Calculated properties

Within DFT (r2SCAN), orthorhombic Rh$_{2}$NiGe in Fmmm is found to have a ρλ figure of merit along the worst transport axis of 14.8 ×10⁻¹⁶ Ω m² and a transport spin polarization of 30 %.
Ti3VRu4 in Pmmm was studied in DFT (r2SCAN), where its stiffness matrix element C$_{11}$ equals 418 GPa, its stiffness matrix element C$_{12}$ equals 132 GPa, its stiffness matrix element C$_{13}$ equals 131 GPa, its stiffness matrix element C$_{22}$ equals 385 GPa, its stiffness matrix element C$_{23}$ equals 188 GPa and its stiffness matrix element C$_{33}$ equals 389 GPa.
K4NpS5 in I4/m was studied in r2SCAN+rVV10, where its conduction-band effective mass along c equals 1.2 mₑ.
orthorhombic Cr$_{3}$B$_{4}$ in Immm was studied in DFT (r2SCAN), where its partial DOS of Cr 3d states at E$_{F}$ per eV and Cr atom equals 0.87 and its partial DOS of B 2p states at E$_{F}$ per eV and B atom equals 0.092.
trigonal Ba$_{2}$Sr$_{3}$CaMg$_{2}$Si$_{4}$O$_{16}$ in P3m1 was studied in DFT (r2SCAN), where its average Bader charge of Ba equals 1.62 e, its average Bader charge of Sr equals 1.62 e, its average Bader charge of Ca equals 1.63 e, its average Bader charge of Mg equals 1.77 e, its average Bader charge of Si equals 3.30 e and its average Bader charge of O equals -1.65 e.
tetragonal tungsten bronze Ba$_{3}$ZrTa$_{4}$O$_{15}$ was studied in DFT (r2SCAN), where its ΔE(VB1–VB2) equals 0.00 eV.
monoclinic Li$_{4}$BeO$_{3}$ in Cc was studied in DFT (r2SCAN), where its cell volume per atom equals 8.6 A^3/atom.
triclinic C$_{14}$H$_{22}$N$_{8}$O$_{12}$ in P$\bar{1}$ was studied in r2SCAN+rVV10, where its N 2p orbital occupancy per atom equals 2.7 and its VBM-referenced center of mass of the occupied N 2p partial DOS equals -7.35 eV.